## orthorhombic SrCa4Pd in Immm
r2SCAN results
atomic volume: 39 Å^3/atom

## monoclinic Na2GeO2(OH)2·5H2O in P21
r2SCAN+rVV10 results
atomic volume: 9 Å^3/atom

## NiPtAu2 in R3m
r2SCAN results
atomic volume: 16 Å^3/atom

## monoclinic Mg2CrO4 in C2/c
r2SCAN+U results
atomic volume: 10 Å^3/atom